With ωB97X-D3(BJ), we obtain for gaseous PtCl2(PMe3)⁻ (doublet, anion of: dichloro(trimethylphosphine)platinum) a center-to-ligand d_min(Pt–Cl) of 2.352 Å, a maximum Pt–Cl distance (central atom to ligand) of 2.474 Å, a R_Pt–P of 2.172 Å, a ∠Cl–Pt–Cl of 107 degrees, a minimum Cl-Pt-P angle of 87 degrees and a largest ∠Cl–Pt–P of 166 degrees.